Within r²SCAN on HSE06 geometries, the Sc-vacancy pair (ScHf–VO) in ordered Hf₀.₅Zr₀.₅O₂ in Pc (polar orthorhombic phase, Hf and Zr in alternate (001) planes, charge +2, spin 1/2, on the O site with 2 Hf and 1 Zr at a mean 2.11 Å, about C1 symmetry, nucleus: Zr with 7 O at 2.09 to 2.22 Å, 2.17 Å from the atom with the most spin) is found to have a C_Q(⁹¹Zr) of 13.0 MHz and an atomic spin population (Voronoi partitioning) of -0.013 electrons.
Within ωB97X-D3(BJ), gaseous PH(NEtMe)2⁺ (doublet, cation of: bis(ethylmethylamino)phosphine) is found to have a distance between the central P atom and a coordinating H atom of 1.410 Å, a smallest phosphorus–nitrogen internuclear separation (central atom to ligand) of 1.618 Å, a maximum centre-to-ligand P–N distance of 1.670 Å, a min ∠H-P-N of 101 deg, a maximum bond angle θ(H-P-N) of 107 deg and an angle N-P-N of 114 deg.
Within DD-RSH-CAM, an Ag atom occupying a Zr lattice site (AgZr) in ZrO₂ in P4₂/nmc is found to have a displacement of Ag from the lattice site in charge state +1 of 0.29 Å.
Within LAK on r²SCAN geometries, a Zn atom (neighbours O at 1.86, 1.96, 1.97 and 2.11 Å; nearest metal Zn at 2.68 Å; 3.55 Å from the defect) at interstitial H (charge +1; as a hydroxyl; nearest metals Ga at 2.3 Å, In at 2.6 Å, Ga at 2.8 Å, Ga at 2.8 Å and Ga at 2.9 Å) in a-In–Ga–Zn–O with cation ratio In:Ga:Zn = 1:2:1 (remark: such values missed their lab check; a learned potential made the glass) is found to have a ⁶⁷Zn NQCC (C_Q) of -28.9 MHz and an asymmetry parameter of the nuclear quadrupole interaction of 0.69.
Within RPBE + transition-state theory with a kT/h prefactor, a threefold-coordinated Si atom with one dangling bond and three O neighbours, near the interface between SiO₂ and Si₀.₅Ge₀.₅(001) strained to the Si lattice (3.6 Å into the amorphous SiO2 from interface 2, total charge 0, reaction: Si-F + H2O → Si-OH + HF) (remark: one path at one site in one model; the products have a lower arrangement; not checked against measurements) is found to have a log10 k_−1 (k_−1 in s⁻¹, reverse step, ZPE-corrected) at 125 °C of 8.2 and a log10 k_−1 (k_−1 in s⁻¹, reverse step, ZPE-corrected) at 400 °C of 10.4.
Within r²SCAN, an O atom (neighbours Ga at 1.87 Å (which has 4 O), In at 2.13 Å (5 O), In at 2.20 Å (4 O); 3.24 Å from the defect) at an O vacancy holding one H (charge 0; as H on metal; the missing O was bonded to 2 In and 1 Zn; nearest metals In at 1.9 Å, Zn at 2.0 Å, In at 2.5 Å, Ga at 3.3 Å and In at 3.5 Å) in a-In–Ga–Zn–O with cation ratio In:Ga:Zn = 3:1:1 (remark: not checked against measurements; a learned potential made the glass; it may ionize in a larger cell; this form is never the stable one in HSE06) is found to have a one-third of the trace of the ¹⁷O hyperfine tensor of -39.0 MHz, a smallest-magnitude principal value of the ¹⁷O hyperfine tensor of -30.4 MHz, a principal value of A(¹⁷O) with the second-largest magnitude of -30.4 MHz and an oxygen-17 principal hyperfine parameter A of largest magnitude of -56.3 MHz.
Within r²SCAN, Ni in an interstitial position (Niᵢ) in Ta₅N₆ in P6₃/mcm is found to have a Bader charge on Ni of 0.49 e, an atomic magnetic moment of nickel of 0 Bohr magnetons, a relaxation volume ΔV_rel of 5.2 Å³ and a nearest Ni–N separation of 1.90 Å.
Within r²SCAN, an O atom (bonded to 2 Ga and 1 Zn; 3.35 Å from the defect) at an O vacancy holding one H (charge -1; as H on metal; the missing O was bonded to 3 Ga; nearest metals Ga at 1.6 Å, Ga at 1.7 Å, Ga at 2.2 Å, Zn at 3.3 Å and Ga at 3.5 Å) in non-crystalline Ga-Zn oxide of metal composition Ga:Zn = 2:1 (remark: not checked against measurements; a learned potential made the glass; metals trap two of the electrons; without the cell's charged background, about 0.2 eV higher per unit of positive charge; with the core hole its sign may differ) is found to have an O 1s binding energy shift in the initial-state approximation, relative to the O mean in the pristine film of -0.01 eV and an initial-state ΔBE(O 1s) vs. the same atom without the defect of -0.13 eV.